Formula & Case & Theory & Thermopower at 600 K for a doping level of 1e+18 cm⁻³ [μV K⁻¹] & Thermopower at 600 K for a doping level of 1e+19 cm⁻³ [μV K⁻¹] & Thermopower at 600 K for a doping level of 1e+20 cm⁻³ [μV K⁻¹] & Thermopower at 600 K for a doping level of 1e+21 cm⁻³ [μV K⁻¹] \\
\hline
rock-salt KCl & p-type conduction & HSE06+SOC & 808 & 610 & 413 & 229 \\